## C16H12BrN3S in P-1
r2SCAN+rVV10 shifted to the HSE06 gap results
linear absorption coefficient (direct transitions, 589 nm): 23 per μm

## Cd3O2 in Cc
r2SCAN shifted to the HSE06 gap results
linear absorption coefficient (direct transitions, 589 nm): 19 per μm

## MgInVS4 in Imma
r2SCAN shifted to the HSE06 gap results
linear absorption coefficient (direct transitions, 589 nm): 6.7 per μm
η_max of an ideal 0.5 μm thick solar cell (direct transitions only): 21.5 %

## Cs2H4Hg2Pd in I4/mmm
r2SCAN shifted to the HSE06 gap results
linear absorption coefficient (direct transitions, 589 nm): 31 per μm

## O6Rb in C2/c
r2SCAN shifted to the HSE06 gap results
linear absorption coefficient (direct transitions, 589 nm): 6.3 per μm